Simulation summary

paratellurite (TeO2), -3.6% uniaxial strain along [110] | PBEsol (remark: doubtful) | mh* (harmonic average over directions): 1.698 m₀
MgPb6Se7 (R-3m) | BLYP | mh* (harmonic average over directions): 0.132 m₀